First-principles data

| Crystal | Symmetry | Case | Theory | Remark | Result |
|---|---|---|---|---|---|
| α-cristobalite SiO2(101) with 4.9 Q³ silanols/nm² | - | N atom (in C2H9N2Si; bonded to 2 H and Si; accepting an H bond from O, donating an H bond to O) of the adsorbed product of the step O-SiH(NMe2)2* + NH3 → O-SiH(NH2)(NMe2)* + HNMe2 (earlier: SiH(NMe2)3 binds at O-H and loses NMe2 as HNMe2), coverage 0.61 per nm² | r2SCAN+rVV10 | the product may have lower forms | shortest N–H bond length 1.01 Å; distance from N to its farthest bonded H neighbor 1.02 Å; d_N-Si 1.73 Å; H···A distance as acceptor A in O–H···A 1.81 Å; H···O distance of the donated hydrogen bond 2.19 Å; vertical offset Δz from the highest non-H atom of the pre-adsorption surface 1.3 Å |
| exchange reaction ZrHF3(g) + AlH3(g) → ZrH2F2(g) + AlH2F(g) | - | - | ωB97X-D3(BJ) | - | ΔS of reaction at 1 bar and 298 K 14.4 J/(mol K); zero-point energy correction to the reaction enthalpy 1.4 kJ mol⁻¹ |
| As-doped ZnO (P63mc, 1.39% of Zn sites substituted, 5.9×10²⁰ cm⁻³) | - | periodic array of neutral dopants, at the undoped r2SCAN lattice, site symmetry m, no spin-orbit coupling | r²SCAN | not checked against measurements; another form is close in energy, and other methods may prefer it | Fermi energy referenced to the CBM (RBA, dopant-free host, same electron density) 0.869 eV; density of states at the Fermi energy for a rigid-band model of the pristine host with equal electron density 1.4e+21 per eV per cm³ |
| bare Pt(111) | - | ordered monolayer of the sulfonic acid C6H6O3S (R-SO3H → RSO3* + ½ H2, R = phenyl), 5 molecules per nm², 2 per cell | r2SCAN+rVV10 on rev-vdW-DF2 geometries | not checked against measurements; includes a rearrangement of the surface | monolayer formation energy per molecule from the uncoated substrate and the vapor (negative values favorable) -1.09 eV |
| Mo_i in amorphous ZrSiO4 | - | charge +5, mean over cells' lowest sites | r²SCAN | this method missed its lab check; a learned potential made the glass | shortest Mo–X distance (X = any atom) 1.77 Å |
| Si–O bond cleavage in Si(OH)2F-OSi(OH)3 (a cluster model of SiO2) by HF2⁻ in aqueous solution | - | 4 further explicit waters, etchant at 1 mol/L, associative path | PBE0-D3(BJ)/SMD//B3LYP-D4 | this method missed its lab check | Gibbs energy change ΔG for forming the prereaction complex from the separated reactants at 25 °C -18.3 kJ mol⁻¹; Gibbs free energy difference ΔG at 25 °C of transition state 1 (Si-F formation accompanied by H transfer) with respect to the sum of the isolated reactants 15.8 kJ mol⁻¹; ΔG_IM relative to the sum of the isolated reactants (adduct intermediate, T = 25 °C) -0.7 kJ mol⁻¹; product-complex free energy at 25 °C, referenced to the free reactants -14.2 kJ mol⁻¹ |
| HfZrO4 | Pc | C on O's site next to W on Hf's site, polar orthorhombic phase, Hf and Zr in alternate (001) planes, charge -2, on the O site with 2 Hf at 2.13 to 2.25 Å and 2 Zr at 2.13 to 2.26 Å, atom: C with 1 W at 1.87 Å, 2 Zr at 2.19 to 2.26 Å and 1 Hf at 2.25 Å, part of the defect | r²SCAN | - | ground-state partial charge on carbon from Bader analysis -1.59 e |
| cubic lanthanum(III) oxide | #206 | interstitial Ru atom | DD-RSH-CAM | a lower state may be missing; a further charge may be stable; this method missed its lab check | highest stable defect charge state 5 e; minimum stable charge q_min 0.00 e |
| elementary step SiH2Cl2* → SiHCl2* + H* on CoSi(100) (Co/Si termination, Si precoverage 13.7 nm⁻²) | - | 1.17 nm² cell | harmonic transition-state theory on optB88-vdW//rev-vdW-DF2 | the same calculation in rev-vdW-DF2 missed its lab check on clean surfaces' barriers | log10 of the forward rate constant in s⁻¹ at 200 °C 7.3; log10 of the forward rate constant in s⁻¹ at 300 °C 8.2; log10 of the forward rate constant in s⁻¹ at 400 °C 8.8; log10 of the backward rate constant in site⁻¹ s⁻¹ at 300 °C and unit coverages 0.0; log10 of the probability of reaction per surface impingement from the gas at 300 °C -3.5 |
| S diffusion along the (11-21)[1-100] symmetric tilt grain boundary in hcp Ru | - | - | RPBE | the same calculation in r2SCAN missed its lab check | activation enthalpy of diffusion in the [1-100] direction, including any defect formation enthalpy 2.70 eV; activation enthalpy of diffusion in the [11-2-6] direction, including any defect formation enthalpy 2.85 eV; activation energy in the easiest direction minus the bulk value -0.06 eV; activation energy in the easiest direction minus the bulk value, plus the segregation energy -1.32 eV |
| Ta2N (tantalum heminitride) | #164 | freestanding 0.65-nm-diameter nanowire oriented along the [0001] direction, 12 atoms per repeat, as Ta8N4 | PBEsol + non-self-consistent spin-orbit coupling on rescaled r2SCAN geometries | run without spin, though it may be magnetic | density of states at the Fermi level 1.03 states/(eV atom) |
| 1:1 reaction of aqueous [WO4]²⁻ with dissolved C2H6O2 yielding [WO3(C2H4O2)(H2O)]²⁻ | - | ligand, in any protonation state: ethylene glycol | PBE0-D3(BJ)/SMD//B3LYP-D4 with no outer waters | not checked against measurements, and ωB97M-V/SMD's mean absolute error on binding constants is 9.3 log units | common logarithm of the reaction equilibrium constant at 25 °C -7.5 |
| InGaZnO4 (indium gallium zinc oxide) | - | O PKA, layered, Ga/Zn-ordered structure, axes b < a < c, bonded to 3 In and 1 Zn, 182-atom cell at 0 K, kicked along [0.54 -0.85 1], 38° from pointing at a bonded neighbour, on a line that passes 0.7 Å from the O atom 4.7 Å ahead, one trajectory after a recoil of 18.8 eV | r2SCAN molecular dynamics | may be off, as a trajectory didn't conserve energy well | kinetic energy of the primary knock-on atom at 28.63 fs 4.71 eV; kinetic energy of the primary knock-on atom at 41.47 fs 1.23 eV; kinetic energy of the primary knock-on atom at 63.05 fs 0.39 eV; kinetic energy of the primary knock-on atom at 94.76 fs 0.13 eV; kinetic energy of the primary knock-on atom at 138.74 fs 0.03 eV; kinetic energy of the primary knock-on atom at 209.11 fs 0.18 eV |
| wurtzite GaN | P63mc | interstitial Rh, charge +2, spin 1/2, about Cs symmetry, nucleus: Rh with 6 N at 2.15 to 2.41 Å and 6 Ga at 2.29 to 2.72 Å, part of the defect and with the most spin | DD-PBE0 on HSE06 geometries | - | net spin within the atom's Voronoi cell 0.651 electrons |
| the reactant complex of the gas-phase protolysis Ta(CH3O)2Cl3 + CH3OH → Ta(CH3O)3Cl2 + HCl | - | singlet | PBE0-D3(BJ)//ωB97X-D3(BJ) | not checked against measurements | relative enthalpy at 298 K (vs. separated reactants) -77.5 kJ mol⁻¹ |
| Ti5Si3 (pentatitanium trisilicide) | #193 | K-on-Si substitution | RPBE on r2SCAN geometries | not checked against measurements | dissolution energy of K with elemental bulk K and Si as reference states 8.11 eV |
| Si diffusion in fcc Rh (bulk) | - | - | r²SCAN | this method missed its lab check | activation energy of diffusion, E_a, with any defect formation energy included 2.86 eV |
| unpassivated (001) face of β-Mo2N | - | ordered monolayer of the amine C18H39N (R-NH2 → RNH2*, R = octadecyl), 5.54 molecules per nm², 1 per cell | optB88-vdW on rev-vdW-DF2 geometries | not checked against measurements; r2SCAN+rVV10's magnetism here may be an artefact; noisy by about 0.05 eV | Φ_bare 4.15 eV |
| AlCu3 | #59 | freestanding 1.34-nm-thick (001)-oriented thin film, with the a axis shorter than b, 12 atomic layers, both faces Al/Cu-terminated and cut 0.77 Å above the next Cu layer, 300 K, current along [010] | r²SCAN | not checked against measurements | Sharvin conductance per unit width with E_F shifted by -0.2 eV 13.2 G₀/nm; Sharvin conductance per unit width with E_F shifted by -0.1 eV 12.4 G₀/nm; Sharvin conductance per unit width with E_F shifted by +0.1 eV 13.8 G₀/nm; Sharvin conductance per unit width with E_F shifted by +0.2 eV 14.0 G₀/nm |
| Pca2_1 HfO2 (111) slab in vacuum (5 cation layers) | - | polar axis c, with 3 HCl taken up on each face per 45 Å² cell | r2SCAN on r2SCAN+rVV10 geometries | not checked against measurements; sensitive to the arrangement of H | vacuum level on the side the polarization points toward minus that on the opposite side -2.32 eV |
| monoclinic zirconium oxide | - | vacancy on the O sublattice next to a Ga-on-Zr substitution, charge 0, spin 1/2, on the O site with 3 Zr at a mean 2.09 Å, about C1 symmetry, nucleus: Zr with 7 O at 2.06 to 2.29 Å, 3.4 Å from the atom with the most spin | PBEsol on HSE06 geometries | not checked against measurements; this charge is never the stable one | ⁹¹Zr quadrupole coupling constant C_Q -27.7 MHz |
| Si2CN4 (silicon carbodiimide nitride) | #41 | interstitial Ti atom | r²SCAN | - | shortest Ti–N separation, defect charge -3 2.02 Å |
| AlAs (F-43m) with 6.25% of the Al atoms replaced by Zn (1.4×10²¹ cm⁻³) | - | periodic array of neutral dopants, at the undoped r2SCAN lattice, no spin-orbit coupling | TASK on r2SCAN geometries | the same calculation in HSE06 missed its lab check | optical (conductivity) effective mass of holes 0.569 mₑ; unscreened plasma energy ħω_p 1.82 eV |
| Al3GaP4 | #215 | interstitial Si atom, an ordered alloy | HSE06 | a lower state may be missing; a charge may not be stable; this method missed its lab check | trap level E_t − E_v (2+/1+) 1.24 eV; trap depth E_c − E_t (2+/1+) 1.07 eV; trap level E_t − E_v (1+/0) 1.25 eV; trap depth E_c − E_t (1+/0) 1.06 eV; trap level E_t − E_v (0/1-) 2.25 eV; trap depth E_c − E_t (0/1-) 0.06 eV |